Task: estimate the DFT (r2SCAN) result for PtAs [P3̄m1].
Answer: CIE L* 81, color coordinate a* -6, yellowness (b*) -5 and CIELAB chroma C* 8

Q: What does DFT (r2SCAN) give for Zn₅Pt₆Sc [Cmmm]?
A: The CIE L* is 77, the color coordinate a* is 0.00, the yellowness (b*) is -1 and the CIELAB chroma C* is 1.